First-principles data

Crystal, Space group, System, Theory, Remark, Result
LiAgPb2Br6, R3, -, PBE0-1/3, -, computed band gap 5.16 eV
BaCaMo4O8, Amm2, -, PBEsol, without LO-TO splitting, top optical phonon 621 cm⁻¹
KRbAsOF5, Imm2, -, PBEsol, -, volume 16.7 Å³ per atom
Mg2SiTe2Se2, Fmm2, -, PBEsol, -, transverse speed of sound in a polycrystal 1.589 km/s; elastic Debye temperature 171.1 K
antifluorite Li2Te, Fm-3m, -, r2SCAN+D3(BJ), -, lowest optical phonon at the zone centre (negative if imaginary) 266.9 cm⁻¹; mean electronic relative permittivity 4.604; long-wavelength refractive index (mean over directions) 2.146; birefringence (extraordinary less ordinary index) 0.000
Cd2Ga2O5, R3m, -, MACE-MPA-0 (machine-learned potential), -, lowest optical phonon at the zone centre (negative if imaginary) 38.41 cm⁻¹
CdSnZn2Te4, C2/m, (010)-plane biaxial strain: +2%, PBEsol, -, lowest optical phonon at the zone centre (negative if imaginary) 12.30 cm⁻¹
ZnCd2HgS3Se, Pm, -, r2SCAN+D4, -, mean electron mass 0.11 electron masses